BaSr2S3 (space group C2/c) by revPBE0 (remark: doubtful: it includes the strain energy of another functional's geometry) → energy relative to the Immm order -0.376 meV/atom
Ba2SrCaP2O (space group Cmme) by DFT-HSE06 → energy relative to the Immm order -7.456 meV/atom
Sr2CaMgCl8 (space group Pmmm) by DFT-PBEsol → energy relative to the Immm order 9.975 meV/atom
Sc3Sb2Te (space group C2/m), C2/m site ordering by optB88-vdW (remark: doubtful: it includes the strain energy of another functional's geometry) → energy relative to the Immm order -0.284 meV/atom
Ba6Au3Sb2As (space group C2/m), C2/m order by optB88-vdW (remark: doubtful: it includes the strain energy of another functional's geometry) → energy relative to the Immm order -0.014 meV/atom
HfSn2SiO8 (space group Pmmn) by SevenNet-0 (machine-learned potential) (remark: doubtful: a label or description may not fit the structure that was computed) → energy relative to the Immm order -9.285 meV/atom
BaSr2O3 (space group Immm), Imm2 site ordering by optPBE-vdW (remark: doubtful: it includes the strain energy of another functional's geometry) → energy relative to the Immm order 0.002 meV/atom
In2GaSb3 (space group C2/m), C2/m site ordering by HSE12s (remark: doubtful: it includes the strain energy of another functional's geometry) → energy relative to the Immm order -5.288 meV/atom